First-principles data

Within r2SCAN, a two-dimensional (2D) nanosheet of MoSe4Ta is found to have a mean density of states in a window of roughly ±0.2 eV centred on E_F of 0.471 states/eV per atom.